r²SCAN+U run on Cu₃Co(OH)₆Cl₂ (P2₁, #4) finished: m_h* (7° from c*) = 7.5 m0, m_h* along b = 8.9 m0, hole effective mass m_h* at 7° from [100] = 22 m0
r²SCAN+rVV10 run on ZnIn2Cl2F2 (C2/m) finished: m_h* along b = 0.38 m0, m* of holes at 3° from the normal to (100) = 0.95 m0, m_h* (3° from c) = 1.9 m0
r²SCAN+rVV10 run on Hg₂ReO₅(OH) (Cm, #8) finished: m_h* (8° from c) = 1.7 m0, m_h* along b = 3.9 m0, m* of holes at 8° from the normal to (100) = 14 m0
DFT (r2SCAN) run on Ga₈O₅(BO₄)(BO₃)₃ (Cm, #8) finished: m_h* along b = 13 m0
DFT (r2SCAN) run on Ga₄GeS₇ (Pc, #7) finished: m_h* along b = 1.8 m0, m_h* along [10−1] = 2.3 m0, m* of holes at 25° from the normal to (100) = 9.7 m0
DFT (r2SCAN) run on Ti2Pd2SnGe (Pm) finished: m_h* along b = 1.1 m0, m* of holes at 7° from the normal to (100) = 1.2 m0, m_h* (7° from c) = 1.4 m0
DFT (r2SCAN) run on RbPaVO₅ (C2/c, #15) finished: hole effective mass m_h* at 8° from [100] = 3.5 m0, m_h* (8° from c*) = 11 m0, m_h* along b = 23 m0
DFT (r2SCAN) run on LaNdCu₂O₄ (P-3m1, #164) finished: m* of holes parallel to the (001) plane = 5.9 m0, hole effective mass along [001] = 1.6 m0
DFT (r2SCAN) run on chalcopyrite MgSnP₂ finished: m* of holes parallel to the (001) plane = 0.66 m0, hole effective mass along [001] = 0.56 m0
r²SCAN+rVV10 run on ordered Mg₀.₅Hg₀.₅Br₂ (R-3m, #166) finished: m* of holes parallel to the (001) plane = 1.6 m0
DFT (r2SCAN) run on KSrScSi₂O₇ (P2₁/c, #14) finished: m_h* along b = 1.8 m0, m* of holes at 12° from the normal to (100) = 2.1 m0, m_h* (12° from c) = 5.6 m0
DFT (r2SCAN) run on Ag3RuBr2F6 (C2/m) finished: m_h* along b = 0.96 m0, m_h* (18° from c*) = 1.1 m0, hole effective mass m_h* at 18° from [100] = 2.2 m0